We ran r2SCAN on a neutral Al vacancy (next to 9 Al and 3 Zn) in Zn2Ga3Al6 [R-3m] (44-atom cell) and found that its max. displacement of host atoms is 0.096 Å.
We ran r2SCAN on Au_{i} (q = 0) in PdAu3Al [C2/m] (cell size N_atoms = 30) (remark: doubtful: the result may have an error that comes from the set-up or the analysis) and found that its max. displacement of host atoms is 2.203 Å.
We ran r2SCAN on a neutral Pb interstitial in MgPb2S2Se [I4/mmm] (30-atom cell) and found that its max. displacement of host atoms is 2.942 Å.
We ran r2SCAN on He_{i} (q = 0) in K2AgCuF6 [I4/mmm] (cell size N_atoms = 30) and found that its max. displacement of host atoms is 0.246 Å.
We ran r2SCAN on N_{i} (q = 0) in Ta2Nb4CN5 [P-6m2] (cell size N_atoms = 48) and found that its max. displacement of host atoms is 0.436 Å.
We ran r2SCAN on a neutral H interstitial in Ti2NbSi6 [C222] (36-atom cell) and found that its max. displacement of host atoms is 0.135 Å.
When In_{i} (q = 0) in Cr4InGeC2 [P-6m2] (cell size N_atoms = 32) is calculated with r2SCAN (remark: doubtful: the result may have an error that comes from the set-up or the analysis), the max. displacement of host atoms is 3.923 Å.
When H_{i} (q = 0) in Zn3STe2 [P6_3mc] (cell size N_atoms = 36) is calculated with HSE06, the max. displacement of host atoms is 0.552 Å.
We ran r2SCAN on V_{As} (q = 0) in CaAsP2 [P-1] (cell size N_atoms = 32) and found that its max. displacement of host atoms is 0.285 Å.
When He_{i} (q = 0) in AlSb [P4_2/mnm] (cell size N_atoms = 32) is calculated with r2SCAN, the max. displacement of host atoms is 0.193 Å.
When N_{i} (q = 0) in Ta4Nb4CN3 [P3m1] (cell size N_atoms = 48) is calculated with r2SCAN, the max. displacement of host atoms is 0.138 Å.
We ran PBEsol on Cu_{i} (q = 0) in AmOCl [P4/nmm] (cell size N_atoms = 24) and found that its max. displacement of host atoms is 0.079 Å.
When a neutral N interstitial in NbWMn4 [F-43m] (24-atom cell) is calculated with r2SCAN, the max. displacement of host atoms is 0.359 Å.
When Tl_{S} (q = 0) in chalcopyrite CuTlS2 (cell size N_atoms = 32) is calculated with r2SCAN, the max. displacement of host atoms is 0.746 Å.
We ran r2SCAN on Ge_{i} (q = 0) in Mg8SiGe3 [Pm-3m] (cell size N_atoms = 24) and found that its max. displacement of host atoms is 0.053 Å.
We ran r2SCAN on O_{i} (q = 0) in CsMnVCl6 [P312] (cell size N_atoms = 27) and found that its max. displacement of host atoms is 0.100 Å.
We ran PBEsol on O_{i} (q = 0) in K2CdN12 [C2/m] (cell size N_atoms = 45) and found that its max. displacement of host atoms is 1.998 Å.
When Na_{i} (q = 0) in Rb3NaRu2O8 [P-3m1] (cell size N_atoms = 28) is calculated with r2SCAN, the max. displacement of host atoms is 1.443 Å.
We ran HSE06 on H_{i} (q = 0) in ZrTiGe2O8 [Cm] (cell size N_atoms = 36) and found that its max. displacement of host atoms is 0.248 Å.
When Al_{i} (q = 0) in RaAlO6I [P312] (cell size N_atoms = 27) is calculated with r2SCAN (remark: doubtful: the cell's symmetry or starting geometry may have kept it from a lower structure), the max. displacement of host atoms is 0.483 Å.
When H_{i} (q = 0) in 211 MAX phase Ta2AlC (cell size N_atoms = 32) is calculated with PBEsol, the max. displacement of host atoms is 0.079 Å.
We ran r2SCAN on C_{i} (q = 0) in Hf4ZrCN4 [I4mm] (cell size N_atoms = 50) and found that its max. displacement of host atoms is 1.441 Å.
We ran r2SCAN on H_{i} (q = 0) in Sc2Pd2Ge3 [P2_1/m] (cell size N_atoms = 28) and found that its max. displacement of host atoms is 0.238 Å.
When Se_{S} (q = 0) in LiSeAsS [Pm] (cell size N_atoms = 48) is calculated with r2SCAN, the max. displacement of host atoms is 0.092 Å.
We ran r2SCAN on a neutral Cu interstitial in TiCuSb [I4/mmm] (30-atom cell) and found that its max. displacement of host atoms is 1.140 Å.
We ran r2SCAN on H_{i} (q = 0) in Pd3CuO6 [R3] (cell size N_atoms = 40) and found that its max. displacement of host atoms is 0.449 Å.
When Al_{i} (q = 0) in In2Al4N5As [P3m1] (cell size N_atoms = 48) is calculated with r2SCAN, the max. displacement of host atoms is 1.238 Å.
When O_{i} (q = 0) in HfTe2 [P6_3mc] (cell size N_atoms = 24) is calculated with r2SCAN+D3(BJ), the max. displacement of host atoms is 1.034 Å.
We ran r2SCAN on H_{i} (q = 0) in Sc3Ru3Ge2Si [P-62m] (cell size N_atoms = 27) and found that its max. displacement of host atoms is 0.066 Å.
We ran r2SCAN on N_{i} (q = 0) in hexagonal Ni3N (cell size N_atoms = 24) and found that its max. displacement of host atoms is 0.110 Å.
When a neutral O vacancy (3-fold site) in BiVO4 [Pnna] (48-atom cell) is calculated with HSE06, the max. displacement of host atoms is 0.482 Å.
We ran r2SCAN on a neutral H interstitial in LiSr3Ru2O9 [P-3] (45-atom cell) and found that its max. displacement of host atoms is 0.219 Å.